Simulation summary

HSE06 predicts that UPd4Al [F-43m] has an average volume per atom of 17 Å^3/atom.
LDA (VWN) gives IrSn [Pm3̄m] an average DOS within approximately ±0.2 eV of the Fermi level of 1.109 states/eV per atom and a mean Fermi velocity ⟨v_F⟩ of 3.813 10⁵ m/s.